First-principles data

Q: What does DD-r²SCAN give for an Ir$_\text{Zn}$ center in ZnO (in its lowest form at each charge) (remark: not checked against measurements)?
A: The relaxation volume (charge +3, Fermi level at the valence band top) is 16.8 Å³, the relaxation volume (charge +3, Fermi level at the conduction band bottom) is 24.2 Å³, the slope of the formation energy with tensile biaxial strain in the (001) plane (charge +3, Fermi level at the valence band top) is -261 meV/% and the slope of the formation energy with tensile strain under uniaxial stress along [100] (charge +3, Fermi level at the valence band top) is -71 meV/%.

Task: estimate the HSE06 on r²SCAN geometries result for a Ga atom (bonded to 5 O; 3.53 Å from the defect) at interstitial H (charge -1; as a hydroxyl; nearest metals Ga at 2.3 Å, Zn at 2.5 Å, In at 2.6 Å, In at 2.8 Å and Zn at 2.8 Å) in amorphous multicomponent oxide with In, Ga and Zn cations in a mole ratio of 3:1:2 (remark: such values missed their lab check; a learned potential made the glass; it may ionize in a larger cell; metals trap two of the electrons, and in HSE06 such forms are almost never as stable as charge +1; the sign means little, as η is near 1).
Answer: quadrupole coupling C_Q of ⁷¹Ga -10.4 MHz